DFT results

According to r2SCAN+rVV10, monoclinic IrCuRbBr6 in C2 has an absolute local spin moment on Cu including SOC of 0.47 μB and a net spin magnetisation including spin-orbit coupling of 0.96 μB per formula unit.
At the r²SCAN level, tetragonal Ni3MnLa2Sb4 in P-4m2 shows an absolute local spin moment on Mn including SOC of 3.82 μB.
According to r²SCAN, tetragonal NpBaCs2F8 in I-4m2 has an absolute local spin moment on Np including SOC of 2.54 μB and a net spin magnetisation including spin-orbit coupling of 2.88 μB per formula unit.
At the r2SCAN+U+rVV10 level, monoclinic FeTlCl4 in P2_1/m shows an absolute local spin moment on Fe including SOC of 3.89 μB.
At the r²SCAN level, tetragonal Cu4IrNi4 in I4/mmm shows an absolute local spin moment on Ni including SOC of 0.49 μB, an absolute local spin moment on Ir including SOC of 0.48 μB and a net spin magnetisation including spin-orbit coupling of 2.44 μB per formula unit.
According to r²SCAN, tetragonal CrPtGeO6 in P4_2nm has an absolute local spin moment on Cr including SOC of 1.85 μB and a net spin magnetisation including spin-orbit coupling of 2.01 μB per formula unit.
According to r²SCAN, orthorhombic SnTi2Hf in Cmcm has an absolute local spin moment on Ti including SOC of 0.72 μB.
According to r²SCAN, monoclinic U4PSe3 in P2/m has an absolute local spin moment on U including SOC of 2.27 μB.